Computed values

SrBiSbO6 (P312) | LDA (remark: doubtful: it includes the strain energy of another functional's geometry) | SrSb2O6–SrBi2O6 mixing energy (P-31m endmembers as reference) 3.217 meV atom⁻¹